DFT results

AlZnCu2 in #123 by DFT (r2SCAN) -> interband contribution to ε_2 at 0.5 eV 28, interband contribution to ε_2 at 0.75 eV 15, interband contribution to ε_2 at 1 eV 3.9, interband contribution to ε_2 at 1.25 eV 1.8, interband contribution to ε_2 at 1.5 eV 2.8, interband contribution to ε_2 at 2 eV 27